According to HSE06, the (11$\bar{2}$0) face of iridium monoboride (IrB) (P$\bar{6}$m2, #187) (13.6 Å thick) has an electron work function of 5.42 eV.
According to HSE06, a (11$\bar{2}$0) slab of TiZnGa (approximately 8 Å thick, with Al on the outermost Ga sites) has an electron work function of 4.62 eV.
At the HSE06 level, ordered Ba$_{2.5}$Ca$_{0.5}$Mg$_2$(1 1 0) surface (P4/mmm, #123) (12.2 Å thick) shows an electron work function of 2.44 eV.
According to vdW-DF-C09, Cu$_5$In(1 0 0) surface (Cmmm, #65) (7.6 Å thick) has an electron work function of 4.43 eV.
At the PBEsol level, ordered W$_{0.5}$Mo$_{0.5}$(0 1 0) surface (Amm2, #38) (4.4 Å thick) shows an electron work function of 4.56 eV.
At the PBEsol level, the (0001) surface of RuIr3 (P63/mmc) (10.9 Å film) shows an electron work function of 5.59 eV.
According to N12, TiRuRhIn(1 1 0) surface (F$\bar{4}$3m, #216) (8.8 Å thick) has an electron work function of 4.05 eV.
At the r2SCAN level, Zr$_2$TaFe(1 1 0) surface (P4mm, #99) (6.6 Å thick) shows an electron work function of 4.00 eV.
At the r2SCAN level, Hf$_2$PdGe$_2$(1 0 0) surface (P4/mbm, #127) (9.8 Å thick) shows an electron work function of 3.60 eV.
At the r2SCAN level, a (100) film of SrB2C2 (about 8 Å thick ({110} on the underlying tetragonal axes), with P for the outermost B) shows an electron work function of 4.71 eV.
According to PBEsol, AgIn$_5$(0 1 0) surface (Cmmm, #65) (13.1 Å thick) has an electron work function of 4.22 eV.
At the PBEsol level, La$_2$YNi(1 1 0) surface (Pnma, #62) (8.6 Å thick) shows an electron work function of 2.93 eV.
At the HSE06 level, Ti$_3$In(1 1 1) surface (Pm$\bar{3}$m, #221) (4.7 Å thick) shows an electron work function of 4.07 eV.
According to r2SCAN, Au$_3$Sn$_2$Sb(1 0 0) surface (C2/c, #15) (10.2 Å thick) has an electron work function of 4.37 eV.
At the PBEsol level, Ag$_2$Al(0 0 1) surface (C2/c, #15) (9.2 Å thick) shows an electron work function of 4.64 eV.
According to HSE12s, CrZrCN(11$\bar{2}$0) surface (R3m, #160) (6.3 Å thick) (remark: not the ground state; doubtful: this k-mesh is coarse for a metal) has an electron work function of 3.16 eV.
According to PBEsol, CeIrSb(0 1 0) surface (Pnma, #62) (4.5 Å thick) has an electron work function of 2.98 eV.
At the LDA level, the (001) surface of Sr2Ga3 (Cmcm) (8.6 Å film) shows an electron work function of 2.74 eV.
According to LDA, Ca$_4$Mg$_3$(11$\bar{2}$0) surface (R$\bar{3}$, #148) (14.9 Å thick) has an electron work function of 2.99 eV.
According to PBEsol, MnIr$_3$Al$_2$(10$\bar{1}$0) surface (P$\bar{3}$m1, #164) (11.0 Å thick) has an electron work function of 4.81 eV.
According to LDA, an isolated sheet of Zr$_2$Sn$_3$S$_3$Se$_7$ (Cm, #8) (number of layers: 1) (remark: doubtful) has an electron work function of 6.18 eV.
According to HISS, a (10$\bar{1}$1) slab of SrZn$_2$ (approximately 14 Å thick, with Ca on the outermost Sr sites) has an electron work function of 2.94 eV.
According to mTASK, RuRh$_2$Pd(1 1 0) surface (P4/mmm, #123) (3.8 Å thick) has an electron work function of 4.47 eV.
At the HSE06 level, the (010) surface of Hf6In5Sb (Cmmm) (19.8 Å film) shows an electron work function of 3.84 eV.
According to HSE06, CuZn$_2$Al(1 0 0) surface (I4/mmm, #139) (7.5 Å thick) has an electron work function of 4.36 eV.
At the HSE06 level, Y$_6$RuRh$_5$(0 1 0) surface (Cmmm, #65) (7.2 Å thick) shows an electron work function of 3.72 eV.
At the BEEF-vdW level, Zr$_2$NiZn$_3$(10$\bar{1}$0) surface (P6$_3$/mmc, #194) (13.2 Å thick) shows an electron work function of 3.85 eV.
At the LDA+U level, Ti$_4$CO$_5$(1 0 0) surface (C2/m, #12) (6.1 Å thick) shows an electron work function of 3.33 eV.
According to r2SCAN+SOC, W$_2$RuIr$_4$Cu(11$\bar{2}$0) surface (P3m1, #156) (4.1 Å thick) has an electron work function of 4.73 eV.
At the r2SCAN+D3(BJ) level, the (110) surface of Cu2HgSiSe2Te2 (Fmm2) (14.8 Å film) shows an electron work function of 5.43 eV.
At the optB86b-vdW level, the (010) surface of Sn5S6 (C2/m) (5.6 Å film) shows an electron work function of 4.94 eV.
According to vdW-DF3-opt1, the (10-10) surface of LaY2ScIn4 (R-3m) (7.6 Å film) has an electron work function of 3.45 eV.